Calculated properties

- underdense amorphous InGaZnO4 of density 4.75 g/cm³, Ga atom (bonded to 4 O; 3.72 Å from the defect) at an O vacancy holding one H (charge -1; as H on metal; the missing O was bonded to 1 In, 1 Ga and 1 Zn; nearest metals In at 2.0 Å, Zn at 2.0 Å, Ga at 2.0 Å, Ga at 3.0 Å and Zn at 3.7 Å): LAK on r2SCAN geometries (remark: such values missed their lab check; a learned potential made the glass; it may ionize in a larger cell; metals trap two of the electrons, and in HSE06 such forms are almost never as stable as charge +1) C_Q (e²qQ/h) of ⁷¹Ga -13.7 MHz